Simulation summary

## Ti3SiC2 in contact with ZnO (10-10)
DFT-r2SCAN results
areal energy density of the interface: -3.81 J m-2

## RhSi in contact with Si (111), with Be segregated at the interface
DFT-r2SCAN results
areal energy density of the interface: 0.91 J m-2

## Ta on InAlP2(001)
DFT-r2SCAN results
areal energy density of the interface: 0.16 J m-2

## Sr5Ge3 in contact with β-Ga2O3 (100)
DFT-r2SCAN results
areal energy density of the interface: -2.36 J m-2